First-principles data

H2KO3PSe (Cm, #8), strained +3.6% in shear between [100] and [010] by PET-OMAD-S (machine-learned potential) => strain energy per atom 1.213 meV per atom, σ_shear 0.731 GPa
Co8Ga4NbTa3 (Pm-3m, #221), magnetic moments reversed on every other (001) plane by PBEsol => V/N 12.5 A^3/atom
Ga7AlTe8 (P3m1), on the lattice of Ga7AlSe8 by rSCAN => calculated smallest valence-to-conduction band gap at the same k-point 2.356 eV
Ce3FeSn (Pm-3m, #221) by PBEsol => V/N 24.8 A^3/atom
Ba2GeO14Si3Zn4 (Pm, #6) by HSE06+BSE => refractive index n at 589 nm with electron-hole interaction 1.761
C2In2NbZr3 (P3m1, #156) by r2SCAN => elastic stiffness coefficient c33 234.7 GPa, elastic stiffness coefficient c44 89.72 GPa, Poisson's ratio (Hill) 0.232, polycrystalline longitudinal sound velocity 5.832 km s⁻¹, transverse elastic wave velocity in the polycrystal 3.443 km s⁻¹, elastic-constant Debye temperature TD 435.9 K
MoNb4Ti (F-43m, #216) by PBEsol => B0 176 GPa
TaMoCo5Cu (P4/mmm) by PBEsol => heat of formation -0.10 eV per atom
S2Se4TiZr2 (P3m1, #156), (0001)-plane biaxial strain: -1% by r2SCAN+D3(BJ) => V/N 23.0 A^3/atom
Ti (Fm-3m, #225) by PBEsol => unit-cell parameter a 4.048 Å, density 4.793 g/cc, mean nearest-neighbor separation 2.862 Å; vs measured: Ti (fcc, Fm-3m): a = 4.116 Å (film, nanostructure, nanocrystalline, ECR plasma sputtered on NaCl, X-ray and electron diffraction); Ti (α, hexagonal, P63/mmc): density = 4.5 g/cm³
Hf2Ge (I4/mcm), +1.6% biaxial strain in the (110) plane, other dimensions held by HSE06 => strain energy per atom 10.07 meV per atom, average in-plane stress (tensile positive) 4.945 GPa
RbPbBr3 (R-3c) by LDA => calculated smallest valence-to-conduction band gap at the same k-point 2.011 eV
GdZnAsO (P4/nmm) by PBEsol => V/N 17.0 A^3/atom
Cs2MgS4Sn (I-42m, #121) by r2SCAN-L => directionally averaged hole effective mass (harmonic mean) 0.946 m_e
Ag12Bi3Sn (P4/mmm, #123) by PBEsol => elastic stiffness coefficient c33 112.3 GPa, elastic stiffness coefficient c44 33.89 GPa, Poisson's ratio (Hill) 0.391, polycrystalline longitudinal sound velocity 3.361 km s⁻¹, transverse elastic wave velocity in the polycrystal 1.424 km s⁻¹, elastic-constant Debye temperature TD 178.8 K
BaTi2AlO6 (Cm), -1% uniaxial strain along [001] by HSE06 => calculated electronic band gap 1.71 eV
AcInOTe2 (P4/nmm, #129) by r2SCAN => effective mass of electrons 0.90 m_e
MgCd3Hf4N8 (C2) by r2SCAN => heat of formation -1.13 eV per atom
NiSe3Sr (P63mc, #186) by r2SCAN => N(E) within ~0.2 eV of EF 0.671 states/eV per atom
Ag2BaGeSSe3 (P1, #1) by HSE06 => calculated electronic band gap 1.22 eV
NiO6Sr2W (I4/m, #87), -1% [001] uniaxial strain by mBJ (remark: doubtful) => directionally averaged hole effective mass (harmonic mean) 0.759 m_e
CrOPSi (Pmc21, #26) by HSE06 (remark: not the ground state) => magnetization M 1.22 μ_B/atom
Br6HfTi (P-31m, #162), (11-20)-plane biaxial strain: +3% by rev-vdW-DF2 (remark: doubtful) => strain energy per atom 7.343 meV per atom
HgS2Se3Zn4 (R3m, #160), (10-10)-plane biaxial strain: -0.8% by Stillinger-Weber (force field) => V/N 22.4 A^3/atom
Fe3RhPt2 (P3m1) by PBEsol => heat of formation 0.09 eV per atom
Ag8Cu (C2/m, #12) by MS-B86bl (remark: doubtful: it includes the strain energy of another functional's geometry) => heat of formation 0.04 eV per atom
Co4Cu3 (I4/mmm) by LDA (VWN) => magnetization M 0.85 μ_B/atom
SnSbTe3 (R-3) by rev-vdW-DF2 => heat of formation -0.09 eV per atom
Ca6Sc2O (Fm-3m) by SevenNet-l3i5 (machine-learned potential) => V/N 30.0 A^3/atom
V3Fe2 (P4/mmm) by PBEsol+DMFT => largest screened d-shell local moment in the paramagnetic phase 0.717 Bohr magnetons, maximum equal-time d-shell moment 1.880 Bohr magnetons, quasiparticle mass renormalisation 1.690
Cu6Sn (R-3m, #166), (10-10)-plane biaxial strain: +1.5% by SevenNet-0 (machine-learned potential) => strain energy per atom -0.316 meV per atom, average in-plane stress (tensile positive) 0.151 GPa
Pt2S4TaTe2 (C2/m, #12), (001)-plane biaxial strain: +1.5% by PBEsol => V/N 22.4 A^3/atom